r2SCAN + spin-orbit coupling predicts that CB electrons in TiP₂O₇ (space group Pa-3) has a highest power factor normalised by the relaxation time at 300 K of 12 ×10¹⁰ W/(m K² s), a highest power factor normalised by the relaxation time at 600 K of 17 ×10¹⁰ W/(m K² s) and a highest power factor normalised by the relaxation time at 900 K of 17 ×10¹⁰ W/(m K² s).